First-principles data

Task: estimate the PBE result for a neutral Cu-on-In antisite defect in copper indium selenide CuInSe<sub>2</sub> in P3m1 (36 atoms per supercell).
Answer: mean radial shift ⟨Δr⟩ of the defect's first neighbours (negative if inward) -0.192 Å and largest displacement magnitude among host-lattice atoms 0.221 Å

Task: estimate the PBEsol result for a neutral As-on-Si antisite defect in Cs<sub>2</sub>SiAs<sub>2</sub> in Ibam (30 atoms per supercell).
Answer: mean radial shift ⟨Δr⟩ of the defect's first neighbours (negative if inward) 0.132 Å and largest displacement magnitude among host-lattice atoms 0.160 Å

Q: What does PBEsol give for a neutral Al-on-Ga antisite defect (site 4 of 4) in Ga<sub>2</sub>Al<sub>2</sub>P<sub>3</sub>As in Pm (32 atoms per supercell)?
A: The mean radial shift ⟨Δr⟩ of the defect's first neighbours (negative if inward) is 0.003 Å and the largest displacement magnitude among host-lattice atoms is 0.011 Å.

Task: estimate the r2SCAN result for a neutral O vacancy (site 3 of 3) in NbTi3O8 in Cmmm (24-atom cell).
Answer: mean radial shift ⟨Δr⟩ of the defect's first neighbours (negative if inward) 0.327 Å and largest displacement magnitude among host-lattice atoms 0.408 Å

Q: What does PBEsol give for a neutral vacancy on the Te sublattice in Zn<sub>2</sub>SeTe in R3m (28 atoms per supercell)?
A: The mean radial shift ⟨Δr⟩ of the defect's first neighbours (negative if inward) is -0.391 Å and the largest displacement magnitude among host-lattice atoms is 0.759 Å.

Task: estimate the r2SCAN result for a neutral vacancy on the Se sublattice in Zn<sub>2</sub>SSe in R3m (28 atoms per supercell).
Answer: mean radial shift ⟨Δr⟩ of the defect's first neighbours (negative if inward) -0.300 Å and largest displacement magnitude among host-lattice atoms 0.605 Å

Task: estimate the PBE result for a neutral Cu vacancy in AlCu in P-6m2 (36-atom cell).
Answer: mean radial shift ⟨Δr⟩ of the defect's first neighbours (negative if inward) -0.022 Å and largest displacement magnitude among host-lattice atoms 0.081 Å

Task: estimate the PBEsol result for a neutral vacancy on the O sublattice in rutile (TiO<sub>2</sub>) (48-atom simulation cell, -1% equibiaxial strain parallel to (001)).
Answer: mean radial shift ⟨Δr⟩ of the defect's first neighbours (negative if inward) 0.316 Å and largest displacement magnitude among host-lattice atoms 0.363 Å

Q: What does LDA give for a neutral vacancy on the In sublattice (site 2 of 3) in indium aluminum phosphide In<sub>6</sub>AlP<sub>7</sub> in I-4m2 (28 atoms per supercell)?
A: The mean radial shift ⟨Δr⟩ of the defect's first neighbours (negative if inward) is -0.296 Å and the largest displacement magnitude among host-lattice atoms is 0.320 Å.

Q: What does r2SCAN give for a neutral Pd-on-Ga antisite defect (9-fold site) in PdGa<sub>5</sub> intermetallic in I4/mcm (48 atoms per supercell)?
A: The mean radial shift ⟨Δr⟩ of the defect's first neighbours (negative if inward) is -0.069 Å and the largest displacement magnitude among host-lattice atoms is 0.205 Å.

Q: What does r2SCAN give for a neutral Ru-on-Pt antisite defect in Ru<sub>2</sub>Pt intermetallic in Immm (27 atoms per supercell)?
A: The mean radial shift ⟨Δr⟩ of the defect's first neighbours (negative if inward) is -0.038 Å and the largest displacement magnitude among host-lattice atoms is 0.045 Å.

Q: What does PBE give for a neutral vacancy on the P sublattice (next to 3 Al and 1 Ga) in gallium aluminum phosphide GaAlP<sub>2</sub> in R3m (28 atoms per supercell)?
A: The mean radial shift ⟨Δr⟩ of the defect's first neighbours (negative if inward) is -0.184 Å and the largest displacement magnitude among host-lattice atoms is 0.205 Å.

Task: estimate the r2SCAN result for a neutral vacancy on the O sublattice (next to 1 Ti and 2 Zr) in hafnium titanium zirconium oxide HfTiZr<sub>2</sub>O<sub>8</sub> in C222 (36 atoms per supercell).
Answer: mean radial shift ⟨Δr⟩ of the defect's first neighbours (negative if inward) -0.018 Å and largest displacement magnitude among host-lattice atoms 0.101 Å

Q: What does r2SCAN give for a neutral Al vacancy in IrRhAl2 in P4/mmm (32-atom cell)?
A: The mean radial shift ⟨Δr⟩ of the defect's first neighbours (negative if inward) is 0.013 Å and the largest displacement magnitude among host-lattice atoms is 0.068 Å.

Task: estimate the PBEsol result for a neutral vacancy on the S sublattice (next to 4 Zn) in cadmium mercury zinc sulfide CdHgZn<sub>2</sub>S<sub>4</sub> in P3m1 (32 atoms per supercell).
Answer: mean radial shift ⟨Δr⟩ of the defect's first neighbours (negative if inward) -0.062 Å and largest displacement magnitude among host-lattice atoms 0.643 Å

Q: What does r2SCAN give for a neutral Au vacancy (site 2 of 2) in Au2SnS3 in Cc (36-atom cell)?
A: The mean radial shift ⟨Δr⟩ of the defect's first neighbours (negative if inward) is -0.716 Å and the largest displacement magnitude among host-lattice atoms is 1.011 Å.

Task: estimate the r2SCAN result for a neutral vacancy on the Ge sublattice (site 1 of 2) in GeSi<sub>6</sub> in Cm (42 atoms per supercell).
Answer: mean radial shift ⟨Δr⟩ of the defect's first neighbours (negative if inward) -0.328 Å and largest displacement magnitude among host-lattice atoms 0.650 Å

Task: estimate the PBE result for a neutral vacancy on the Si sublattice (site 1 of 11) in GeSi<sub>11</sub> in Cm (36 atoms per supercell).
Answer: mean radial shift ⟨Δr⟩ of the defect's first neighbours (negative if inward) -0.113 Å and largest displacement magnitude among host-lattice atoms 0.249 Å

Q: What does r2SCAN give for a neutral vacancy on the Zr sublattice in barium zirconium titanium oxide Ba<sub>2</sub>ZrTiO<sub>6</sub> in Fm-3m (40 atoms per supercell)?
A: The mean radial shift ⟨Δr⟩ of the defect's first neighbours (negative if inward) is 0.113 Å and the largest displacement magnitude among host-lattice atoms is 0.118 Å.

Task: estimate the PBE result for a neutral vacancy on the Ag sublattice in anti-CdI2-type Ag<sub>2</sub>F (27 atoms per supercell).
Answer: mean radial shift ⟨Δr⟩ of the defect's first neighbours (negative if inward) 0.066 Å and largest displacement magnitude among host-lattice atoms 0.085 Å

Task: estimate the PBE result for a neutral Si-on-Pd antisite defect (site 2 of 3) in platinum palladium silicide PtPd<sub>5</sub>Si<sub>3</sub> in Amm2 (36 atoms per supercell).
Answer: mean radial shift ⟨Δr⟩ of the defect's first neighbours (negative if inward) 0.158 Å and largest displacement magnitude among host-lattice atoms 0.392 Å

Q: What does r2SCAN give for a neutral vacancy on the In sublattice (site 2 of 3) in scandium indium nitride ScInN<sub>2</sub> in P3m1 (36 atoms per supercell)?
A: The mean radial shift ⟨Δr⟩ of the defect's first neighbours (negative if inward) is 0.127 Å and the largest displacement magnitude among host-lattice atoms is 0.131 Å.

Q: What does PBEsol give for a neutral vacancy on the Si sublattice (6-fold site) in platinum silicide Pt<sub>2</sub>Si<sub>3</sub> in P6<sub>3</sub>/mmc (30 atoms per supercell)?
A: The mean radial shift ⟨Δr⟩ of the defect's first neighbours (negative if inward) is 0.060 Å and the largest displacement magnitude among host-lattice atoms is 0.063 Å.

Q: What does r2SCAN give for a neutral vacancy on the B sublattice (site 1 of 2) in GaBSb<sub>2</sub> in P3m1 (32 atoms per supercell)?
A: The mean radial shift ⟨Δr⟩ of the defect's first neighbours (negative if inward) is -0.238 Å and the largest displacement magnitude among host-lattice atoms is 1.461 Å.